Computed values

cesium hexafluorobromate (CsBrF6) in R-3m, constrained to the CsClF6 lattice / SCAN0 / calculated band gap 6.1 eV
AgCu8 in R-3 / r2SCAN / calculated band gap 0.0 eV